Simulation summary

isolated He⁰–Li⁰ atom pair, zero of energy at infinitely separated atoms, lowest electronic state obtained
functional: scalar-relativistic LDA
remark: not checked against measurements
pair interaction energy at an interatomic distance of 0.6 Å: 22.06 eV
pair interaction energy at an interatomic distance of 0.7 Å: 13.57 eV
pair interaction energy at an interatomic distance of 0.8 Å: 8.356 eV
pair interaction energy at an interatomic distance of 0.9 Å: 5.152 eV
pair interaction energy at an interatomic distance of 1 Å: 3.194 eV
pair interaction energy at an interatomic distance of 1.1 Å: 2.003 eV

an isolated pair of neutral Ni and Se atoms, lowest electronic state found, relative to the separate atoms
functional: scalar-relativistic ωB97M-V
remark: not checked against measurements
pair interaction energy at an interatomic distance of 0.25 Å: 9761.2 eV
pair interaction energy at an interatomic distance of 0.3 Å: 6429.3 eV
pair interaction energy at an interatomic distance of 0.35 Å: 4285.9 eV
pair interaction energy at an interatomic distance of 0.4 Å: 2912.4 eV
pair interaction energy at an interatomic distance of 0.45 Å: 2058.8 eV
pair interaction energy at an interatomic distance of 0.5 Å: 1505.1 eV

isolated P⁰–Kr⁰ atom pair, zero of energy at infinitely separated atoms, lowest electronic state obtained
functional: scalar-relativistic CCSD(T)
remark: not checked against measurements
pair interaction energy at an interatomic distance of 1.8 Å: 5.769 eV
pair interaction energy at an interatomic distance of 2 Å: 3.364 eV
pair interaction energy at an interatomic distance of 2.2 Å: 2.344 eV
pair interaction energy at an interatomic distance of 2.4 Å: 1.755 eV
pair interaction energy at an interatomic distance of 2.6 Å: 0.990 eV
pair interaction energy at an interatomic distance of 2.8 Å: 0.543 eV

isolated K⁰–Co⁰ atom pair, zero of energy at infinitely separated atoms, lowest electronic state obtained
functional: scalar-relativistic LDA
remark: not checked against measurements
pair interaction energy at an interatomic distance of 0.5 Å: 974.2 eV
pair interaction energy at an interatomic distance of 0.6 Å: 524.1 eV
pair interaction energy at an interatomic distance of 0.7 Å: 282.4 eV
pair interaction energy at an interatomic distance of 0.8 Å: 160.0 eV
pair interaction energy at an interatomic distance of 0.9 Å: 94.96 eV
pair interaction energy at an interatomic distance of 1 Å: 58.02 eV

isolated C⁰–Ba⁰ atom pair, zero of energy at infinitely separated atoms, lowest electronic state obtained
functional: scalar-relativistic ωB97M-V
remark: not checked against measurements
pair interaction energy at an interatomic distance of 1 Å: 62.97 eV
pair interaction energy at an interatomic distance of 1.1 Å: 38.60 eV
pair interaction energy at an interatomic distance of 1.2 Å: 23.10 eV
pair interaction energy at an interatomic distance of 1.3 Å: 13.46 eV
pair interaction energy at an interatomic distance of 1.4 Å: 7.474 eV
pair interaction energy at an interatomic distance of 1.5 Å: 3.731 eV

isolated Y⁰–Re⁰ atom pair, zero of energy at infinitely separated atoms, lowest electronic state obtained
functional: scalar-relativistic MP2
remark: not checked against measurements; lacks spin-orbit coupling, which matters here
pair interaction energy at an interatomic distance of 1.1 Å: 136.2 eV
pair interaction energy at an interatomic distance of 1.2 Å: 83.25 eV
pair interaction energy at an interatomic distance of 1.3 Å: 50.12 eV
pair interaction energy at an interatomic distance of 1.4 Å: 29.17 eV
pair interaction energy at an interatomic distance of 2.2 Å: -1.955 eV

isolated In⁰–Sn⁰ atom pair, zero of energy at infinitely separated atoms, lowest electronic state obtained
functional: scalar-relativistic PBE0
remark: not checked against measurements
pair interaction energy at an interatomic distance of 0.8 Å: 689.5 eV
pair interaction energy at an interatomic distance of 0.9 Å: 438.9 eV
pair interaction energy at an interatomic distance of 1 Å: 283.1 eV
pair interaction energy at an interatomic distance of 1.1 Å: 182.1 eV
pair interaction energy at an interatomic distance of 1.2 Å: 116.9 eV
pair interaction energy at an interatomic distance of 1.3 Å: 75.17 eV

isolated Co⁰–Re⁰ atom pair, zero of energy at infinitely separated atoms, lowest electronic state obtained
functional: scalar-relativistic r2SCAN
remark: not checked against measurements; r2SCAN's free Co atom has a configuration that isn't the lowest in CCSD(T); lacks spin-orbit coupling, which matters here
pair interaction energy at an interatomic distance of 1.6 Å: 3.165 eV
pair interaction energy at an interatomic distance of 1.8 Å: -0.415 eV
pair interaction energy at an interatomic distance of 2 Å: -1.893 eV

isolated N⁰–Pt⁰ atom pair, zero of energy at infinitely separated atoms, lowest electronic state obtained
functional: scalar-relativistic CCSD(T)
remark: not checked against measurements; lacks spin-orbit coupling, which matters here
pair interaction energy at an interatomic distance of 1.4 Å: -0.336 eV
pair interaction energy at an interatomic distance of 1.5 Å: -2.520 eV

an isolated pair of neutral Cr and Tc atoms, lowest electronic state found, relative to the separate atoms
functional: scalar-relativistic PBE0
remark: not checked against measurements
pair interaction energy at an interatomic distance of 0.6 Å: 955.7 eV
pair interaction energy at an interatomic distance of 0.7 Å: 524.8 eV
pair interaction energy at an interatomic distance of 0.8 Å: 289.7 eV
pair interaction energy at an interatomic distance of 0.9 Å: 164.3 eV
pair interaction energy at an interatomic distance of 1 Å: 94.84 eV
pair interaction energy at an interatomic distance of 1.1 Å: 54.64 eV

isolated Rb⁰–Ag⁰ atom pair, zero of energy at infinitely separated atoms, lowest electronic state obtained
functional: scalar-relativistic PBE0
remark: not checked against measurements
pair interaction energy at an interatomic distance of 0.7 Å: 866.5 eV
pair interaction energy at an interatomic distance of 0.8 Å: 529.6 eV
pair interaction energy at an interatomic distance of 0.9 Å: 322.1 eV
pair interaction energy at an interatomic distance of 1 Å: 198.9 eV
pair interaction energy at an interatomic distance of 1.1 Å: 126.0 eV
pair interaction energy at an interatomic distance of 1.2 Å: 81.55 eV

isolated C⁰–Hf⁰ atom pair, zero of energy at infinitely separated atoms, lowest electronic state obtained
functional: scalar-relativistic CCSD(T)
remark: not checked against measurements
pair interaction energy at an interatomic distance of 0.2 Å: 6928.9 eV
pair interaction energy at an interatomic distance of 0.25 Å: 4204.7 eV
pair interaction energy at an interatomic distance of 0.35 Å: 1847.6 eV
pair interaction energy at an interatomic distance of 0.4 Å: 1277.1 eV
pair interaction energy at an interatomic distance of 0.45 Å: 904.5 eV
pair interaction energy at an interatomic distance of 0.5 Å: 656.4 eV

isolated B⁰–Ne⁰ atom pair, zero of energy at infinitely separated atoms, lowest electronic state obtained
functional: scalar-relativistic LDA
remark: not checked against measurements
pair interaction energy at an interatomic distance of 0.05 Å: 10371.0 eV
pair interaction energy at an interatomic distance of 0.07 Å: 6647.0 eV
pair interaction energy at an interatomic distance of 0.1 Å: 3989.3 eV
pair interaction energy at an interatomic distance of 0.125 Å: 2811.9 eV
pair interaction energy at an interatomic distance of 0.15 Å: 2066.8 eV
pair interaction energy at an interatomic distance of 0.2 Å: 1220.2 eV

an isolated pair of neutral O and Mn atoms, lowest electronic state found, relative to the separate atoms
functional: scalar-relativistic CCSD(T)
remark: not checked against measurements
pair interaction energy at an interatomic distance of 0.4 Å: 833.1 eV
pair interaction energy at an interatomic distance of 0.45 Å: 598.3 eV
pair interaction energy at an interatomic distance of 0.5 Å: 424.8 eV
pair interaction energy at an interatomic distance of 0.6 Å: 216.0 eV
pair interaction energy at an interatomic distance of 0.7 Å: 114.7 eV
pair interaction energy at an interatomic distance of 0.8 Å: 63.63 eV

isolated Ne⁰–Sb⁰ atom pair, zero of energy at infinitely separated atoms, lowest electronic state obtained
functional: scalar-relativistic CCSD(T)
remark: not checked against measurements
pair interaction energy at an interatomic distance of 0.2 Å: 9267.1 eV
pair interaction energy at an interatomic distance of 0.25 Å: 5704.5 eV
pair interaction energy at an interatomic distance of 0.3 Å: 3766.2 eV
pair interaction energy at an interatomic distance of 0.35 Å: 2629.0 eV
pair interaction energy at an interatomic distance of 0.4 Å: 1886.0 eV
pair interaction energy at an interatomic distance of 0.45 Å: 1365.5 eV

isolated Cr⁰–Ir⁰ atom pair, zero of energy at infinitely separated atoms, lowest electronic state obtained
functional: scalar-relativistic r2SCAN
remark: not checked against measurements; lacks spin-orbit coupling, which matters here
pair interaction energy at an interatomic distance of 1.6 Å: 2.041 eV
pair interaction energy at an interatomic distance of 1.8 Å: -1.504 eV
pair interaction energy at an interatomic distance of 2 Å: -2.264 eV

isolated Na⁰–Co⁰ atom pair, zero of energy at infinitely separated atoms, lowest electronic state obtained
functional: scalar-relativistic r2SCAN
remark: not checked against measurements; r2SCAN's free Co atom has a configuration that isn't the lowest in CCSD(T)
pair interaction energy at an interatomic distance of 0.8 Å: 125.7 eV
pair interaction energy at an interatomic distance of 0.9 Å: 78.23 eV
pair interaction energy at an interatomic distance of 1 Å: 48.17 eV
pair interaction energy at an interatomic distance of 1.1 Å: 29.79 eV
pair interaction energy at an interatomic distance of 1.2 Å: 18.84 eV
pair interaction energy at an interatomic distance of 1.3 Å: 11.88 eV

an isolated pair of neutral Be and Si atoms, lowest electronic state found, relative to the separate atoms
functional: scalar-relativistic CCSD(T)
remark: not checked against measurements; less sure, as one determinant describes the pair poorly
pair interaction energy at an interatomic distance of 2 Å: -1.092 eV

isolated Ar⁰–Ta⁰ atom pair, zero of energy at infinitely separated atoms, lowest electronic state obtained
functional: scalar-relativistic PBE0
remark: not checked against measurements; lacks spin-orbit coupling, which matters here
pair interaction energy at an interatomic distance of 1 Å: 141.9 eV
pair interaction energy at an interatomic distance of 1.1 Å: 93.76 eV
pair interaction energy at an interatomic distance of 1.2 Å: 62.55 eV
pair interaction energy at an interatomic distance of 1.3 Å: 42.10 eV
pair interaction energy at an interatomic distance of 1.4 Å: 28.52 eV
pair interaction energy at an interatomic distance of 1.5 Å: 19.36 eV

isolated Cl⁰–V⁰ atom pair, zero of energy at infinitely separated atoms, lowest electronic state obtained
functional: scalar-relativistic Hartree-Fock
remark: not checked against measurements
pair interaction energy at an interatomic distance of 1.1 Å: 50.25 eV
pair interaction energy at an interatomic distance of 1.2 Å: 34.72 eV
pair interaction energy at an interatomic distance of 1.3 Å: 23.06 eV
pair interaction energy at an interatomic distance of 1.4 Å: 15.02 eV
pair interaction energy at an interatomic distance of 1.5 Å: 9.236 eV
pair interaction energy at an interatomic distance of 1.6 Å: 5.008 eV

isolated H⁰–Rb⁰ atom pair, zero of energy at infinitely separated atoms, lowest electronic state obtained
functional: scalar-relativistic LDA
remark: not checked against measurements
pair interaction energy at an interatomic distance of 1.2 Å: 5.014 eV
pair interaction energy at an interatomic distance of 1.3 Å: 3.110 eV
pair interaction energy at an interatomic distance of 1.4 Å: 1.688 eV
pair interaction energy at an interatomic distance of 1.5 Å: 0.616 eV
pair interaction energy at an interatomic distance of 1.6 Å: -0.192 eV
pair interaction energy at an interatomic distance of 1.8 Å: -1.232 eV

an isolated pair of neutral C and Tc atoms, lowest electronic state found, relative to the separate atoms
functional: scalar-relativistic r2SCAN
remark: not checked against measurements
pair interaction energy at an interatomic distance of 0.45 Å: 729.0 eV
pair interaction energy at an interatomic distance of 0.5 Å: 539.8 eV
pair interaction energy at an interatomic distance of 0.6 Å: 308.3 eV

an isolated pair of neutral Lu and Hf atoms, lowest electronic state found, relative to the separate atoms
functional: scalar-relativistic PBE0
remark: not checked against measurements
pair interaction energy at an interatomic distance of 0.9 Å: 427.9 eV
pair interaction energy at an interatomic distance of 1 Å: 254.0 eV

isolated V⁰–Kr⁰ atom pair, zero of energy at infinitely separated atoms, lowest electronic state obtained
functional: scalar-relativistic ωB97M-V
remark: not checked against measurements
pair interaction energy at an interatomic distance of 1.2 Å: 56.55 eV
pair interaction energy at an interatomic distance of 1.3 Å: 38.29 eV
pair interaction energy at an interatomic distance of 1.4 Å: 26.17 eV
pair interaction energy at an interatomic distance of 1.5 Å: 17.96 eV
pair interaction energy at an interatomic distance of 1.6 Å: 12.23 eV
pair interaction energy at an interatomic distance of 1.8 Å: 5.565 eV

an isolated pair of neutral He and S atoms, lowest electronic state found, relative to the separate atoms
functional: scalar-relativistic CCSD(T)
remark: not checked against measurements
pair interaction energy at an interatomic distance of 2 Å: 0.582 eV
pair interaction energy at an interatomic distance of 2.2 Å: 0.286 eV
pair interaction energy at an interatomic distance of 2.4 Å: 0.134 eV
pair interaction energy at an interatomic distance of 2.6 Å: 0.058 eV
pair interaction energy at an interatomic distance of 2.8 Å: 0.022 eV

an isolated pair of neutral Li and Ba atoms, lowest electronic state found, relative to the separate atoms
functional: scalar-relativistic MP2
remark: not checked against measurements
pair interaction energy at an interatomic distance of 0.1 Å: 11101.1 eV
pair interaction energy at an interatomic distance of 0.125 Å: 7686.0 eV
pair interaction energy at an interatomic distance of 0.15 Å: 5626.4 eV
pair interaction energy at an interatomic distance of 0.2 Å: 3323.1 eV
pair interaction energy at an interatomic distance of 0.25 Å: 2096.5 eV
pair interaction energy at an interatomic distance of 0.3 Å: 1391.5 eV

isolated Cr⁰–Au⁰ atom pair, zero of energy at infinitely separated atoms, lowest electronic state obtained
functional: scalar-relativistic LDA
remark: not checked against measurements
pair interaction energy at an interatomic distance of 0.3 Å: 10449.0 eV
pair interaction energy at an interatomic distance of 0.35 Å: 6950.3 eV
pair interaction energy at an interatomic distance of 0.4 Å: 4727.7 eV
pair interaction energy at an interatomic distance of 0.45 Å: 3317.5 eV
pair interaction energy at an interatomic distance of 0.5 Å: 2395.5 eV
pair interaction energy at an interatomic distance of 0.6 Å: 1311.8 eV

an isolated pair of neutral S and Tl atoms, lowest electronic state found, relative to the separate atoms
functional: scalar-relativistic MP2
remark: not checked against measurements; lacks spin-orbit coupling, which matters here
pair interaction energy at an interatomic distance of 1 Å: 146.9 eV
pair interaction energy at an interatomic distance of 1.1 Å: 94.17 eV
pair interaction energy at an interatomic distance of 1.2 Å: 61.02 eV
pair interaction energy at an interatomic distance of 1.3 Å: 39.41 eV
pair interaction energy at an interatomic distance of 1.4 Å: 24.97 eV
pair interaction energy at an interatomic distance of 1.5 Å: 15.20 eV

isolated Ar⁰–Pd⁰ atom pair, zero of energy at infinitely separated atoms, lowest electronic state obtained
functional: scalar-relativistic MP2
remark: not checked against measurements
pair interaction energy at an interatomic distance of 0.7 Å: 519.2 eV
pair interaction energy at an interatomic distance of 0.8 Å: 305.8 eV
pair interaction energy at an interatomic distance of 0.9 Å: 183.3 eV
pair interaction energy at an interatomic distance of 1 Å: 113.2 eV
pair interaction energy at an interatomic distance of 1.1 Å: 71.91 eV
pair interaction energy at an interatomic distance of 1.2 Å: 46.49 eV

isolated Cs⁰–Ir⁰ atom pair, zero of energy at infinitely separated atoms, lowest electronic state obtained
functional: scalar-relativistic r2SCAN
remark: not checked against measurements; lacks spin-orbit coupling, which matters here
pair interaction energy at an interatomic distance of 1.2 Å: 133.3 eV
pair interaction energy at an interatomic distance of 1.3 Å: 84.13 eV
pair interaction energy at an interatomic distance of 1.4 Å: 52.79 eV
pair interaction energy at an interatomic distance of 1.5 Å: 32.62 eV
pair interaction energy at an interatomic distance of 1.6 Å: 19.59 eV
pair interaction energy at an interatomic distance of 1.8 Å: 5.852 eV

isolated Ne⁰–Br⁰ atom pair, zero of energy at infinitely separated atoms, lowest electronic state obtained
functional: scalar-relativistic PBE0
remark: not checked against measurements
pair interaction energy at an interatomic distance of 1.6 Å: 5.826 eV
pair interaction energy at an interatomic distance of 1.8 Å: 2.795 eV
pair interaction energy at an interatomic distance of 2 Å: 1.311 eV
pair interaction energy at an interatomic distance of 2.2 Å: 0.602 eV
pair interaction energy at an interatomic distance of 2.4 Å: 0.269 eV
pair interaction energy at an interatomic distance of 2.6 Å: 0.114 eV

isolated He⁰–Ti⁰ atom pair, zero of energy at infinitely separated atoms, lowest electronic state obtained
functional: scalar-relativistic r2SCAN
remark: not checked against measurements
pair interaction energy at an interatomic distance of 0.05 Å: 8932.0 eV
pair interaction energy at an interatomic distance of 0.07 Å: 5683.4 eV
pair interaction energy at an interatomic distance of 0.1 Å: 3380.9 eV
pair interaction energy at an interatomic distance of 0.125 Å: 2392.5 eV
pair interaction energy at an interatomic distance of 0.15 Å: 1783.6 eV
pair interaction energy at an interatomic distance of 0.2 Å: 1092.8 eV